## amorphous InGaZnO4 with 6.9 OH per nm², surface Ga atom (bonded to 4 O, and to N of the adsorbate; 0.6 Å below the adsorbate-free surface's top heavy atom) beside intact adsorbed Ta(NMe2)5, coverage 0.86 per nm²
r2SCAN+rVV10 results
remark: one small patch, and a learned potential made the glass; the surface is metastable, as it has a lower form; at best metastable, as a reacted form is lower
shortest bond length Ga-O: 1.89 Å
longest bond length Ga-O: 1.99 Å
bond length Ga-N (to the adsorbate): 2.05 Å